Calculations on a Hf interstitial (Hfᵢ) in m-hafnium oxide (N↑ − N↓ equivalent to 0 μB at q = +2 and 1 μB at q = +1) with HSE06 (remark: a lower electronic state was found; the host also self-traps holes; such values missed their lab check) yield a 0 K emission peak width (FWHM) for capture of a VBM hole by the +1 charge state of 0.46 eV. With PBEsol on HSE06 geometries, we obtain for As on Si's site next to Pt on Si's site in diamond cubic Si (space group Fd-3m) (charge 0, spin 1/2, about Cs symmetry, nucleus: Si with 4 Si at 2.35 to 2.36 Å, 3.85 Å from the atom with the most spin, mean of 2 alike) an integrated spin magnetization in the atom's Voronoi volume of 0.037 electrons. With r2SCAN+rVV10, we obtain for initially bare Al(100), after adsorbing 25.1 O per nm² (1.27 nm² cell) (remark: a rebuilt layer, which a real surface needn't reach) an average Bader charge, before surface modification, on surface Al atoms that receive 1 added O of 0.01 e, a mean Bader charge of surface Al bonded to 1 added O, after modification of 0.35 e, a mean Al–Al back-bond length before modification, for back bonds that stay intact, surface Al bonded to 1 of the added O of 2.832 Å and a d_bb(Al–Al), mean over intact back bonds, after modification, surface Al bonded to 1 added O of 2.929 Å. With LAK on r2SCAN geometries, we obtain for an O atom (bonded to 2 In and 1 Zn; 3.41 Å from the defect) at an O vacancy holding one H (charge -1; as H on metal; the missing O was bonded to 1 In, 1 Ga and 1 Zn; nearest metals In at 1.5 Å, Ga at 1.7 Å, Zn at 1.9 Å, Zn at 3.4 Å and Zn at 3.4 Å) in low-density amorphous InGaZnO₄ (5.24 g/cm³) (remark: such values missed their lab check; a learned potential made the glass; metals trap two of the electrons, and in HSE06 such forms are almost never as stable as charge +1) a C_Q (e²qQ/h) of ¹⁷O of 4.48 MHz. With transition-state theory on rev-vdW-DF2//r2SCAN+rVV10, we obtain for phenol adsorbed on amorphous SiO₂ with 4.1 OH/nm² (A = 1.45 nm² per cell) (remark: not checked against measurements; one patch of a glass that a learned potential made; the reference surface relaxed to a lower form; the slab has a lower form) an activation energy for molecular desorption from the Arrhenius equation at 250 °C of 0.97 eV, a log10[k_des,mol (s⁻¹)] at 150 °C of 6.6, a log10[k_des,mol (s⁻¹)] at 250 °C of 8.8, a log10[k_des,mol (s⁻¹)] at 350 °C of 10.3 and a log10[k_des,mol (s⁻¹)] at 450 °C of 11.4. With rev-vdW-DF2//r2SCAN+rVV10, we obtain for dimethylaluminum chloride (DMAC) adsorbed on H-terminated Ge(111) with one H per outermost Ge atom (molecular adsorption, coverage 0.80 nm⁻²) (remark: not checked against measurements; counts from the monomer, though the vapour can be largely dimers) an E_ads (negative for stable adsorption) of -0.49 eV. Calculations on the gas-phase reaction SiH3OCH(CH2N(CH3)2)(CH3) → CH3N(CH3)CH2C(CH3)O + SiH4 with transition-state theory on PBE0-D3(BJ) with Lindemann falloff (remark: the same calculation in ωB97M-V missed its lab check on main-group rates) yield a log10(k/s⁻¹) at 300 °C and 100 Pa N₂ of -9.5. With HSE06 ΔSCF on r2SCAN+rVV10 geometries, we obtain for a C atom (bonded to 3 H and C; C-C 1.54 Å; the lower in binding energy of 2 such; one of 3 alike) of gaseous 2,2,6,6-tetramethyl-3,5-heptanedione (enol) (Hthd) (one molecule in free space) a C 1s CEBE (vs. vacuum, calibrated to one measured line) of 290.40 eV and an E_B(C 1s) − E_B(C 1s of C bonded to 4 H in gas-phase CH₄) of -0.44 eV. Calculations on oxygen vacancy near the a-Al₂O₃/a-InGaZn₄O₇ interface (0.2 Å into the amorphous Al2O3 from interface 1, at a site bonded to 1 Al + 1 Ga + 2 Zn, Fermi level at the VBM of amorphous InGaZn4O7, against O2 molecules) with HISS (remark: one site in one model; a nearby site is lower; a lower state of another sort isn't counted; not converged with the cell's size; a lower structure may be missing; not checked against measurements) yield a formation energy of the defect with charge q = +2 of -1.00 eV. Calculations on a C interstitial (Cᵢ) in diamond (carbon) (most stable configuration of each charge state) with r²SCAN yield a lowest principal value of the elastic dipole tensor for q = -1, E_F = E_VBM (positive = expansive) of 13.0 eV, a middle eigenvalue of the elastic dipole tensor, charge state -1, E_F at the valence band maximum (positive for lattice expansion) of 15.4 eV and a P_1 in the -1 charge state for E_F = E_v (elastic dipole principal values ordered P_1 ≥ P_2 ≥ P_3, positive for dilatation of the crystal) of 65.7 eV. Calculations on polar orthorhombic (Pca21) HfO₂ with Al on 6.25% of the cation sites and compensating vacancies on 1.56% of the O sites ((001) layer strained biaxially by 0%, random alloy modelled by a single Hf₃₀Al₂O₆₃ SQS, no domain walls, long axis as 1 and polarization direction as 3, fluorite taken as the nonpolar reference) with r2SCAN+rVV10 yield a clamped-ion term e33^(0) of 0.55 C m⁻², an e33, ionic part of -1.98 C m⁻² and a C33 (clamped-ion) of 461 GPa. Calculations on an O atom (neighbours Ga at 1.83 Å (which has 2 O), Ga at 1.86 Å (4 O), Ga at 1.93 Å (5 O); 2.95 Å from the defect) at an O vacancy holding one H (charge 0; as H on metal; the missing O was bonded to 2 Ga and 1 Zn; nearest metals Ga at 1.6 Å, Ga at 1.9 Å, Zn at 2.5 Å, Zn at 3.0 Å and Zn at 3.3 Å) in amorphous GaZnO_x (Ga/Zn = 1/1) with LAK on r2SCAN geometries (remark: a learned potential made the glass; this form is never the stable one in HSE06) yield a s-projected atomic spin population (PAW sphere) of 0.005 electrons and a p-electron spin moment of the atom within its PAW sphere of 0.065 electrons.